Simulation summary

* Ti2MoCo6Ni3 (R3m), neutral Ni-on-Co antisite (next to 6 Co, 1 Mo, 2 Ni and 3 Ti), 36-atom cell: GGA-PBEsol density of states within about 0.4 eV of the Fermi level 0.948 states/eV per atom, spin polarisation near the Fermi level -4.11 %, largest spin moment on one atom 0.134 μB
* Cr<sub>7</sub>Se<sub>8</sub> (C2/m, #12), selenium-site sulfur (SSe) (site 1 of 3), 1 in every 16 substituted: r²SCAN density of states within about 0.4 eV of the Fermi level 0.479 states/eV per atom, spin polarisation near the Fermi level 5.63 %, net spin moment of the cell 7.345 μB, largest spin moment on one atom 3.473 μB
* La<sub>4</sub>GeAsS<sub>2</sub> (P2/m, #10): r²SCAN+SOC density of states within about 0.4 eV of the Fermi level 0.277 states/eV per atom
* CaPtAl (Pbcm, #57), neutral platinum-on-calcium antisite defect (PtCa), 24-atom simulation cell: HSE density of states within about 0.4 eV of the Fermi level 0.354 states/eV per atom